DFT results

Eu5Ru2O12 (No. 12) by HSE06 hybrid DFT -> calculated min. direct gap 2.10 eV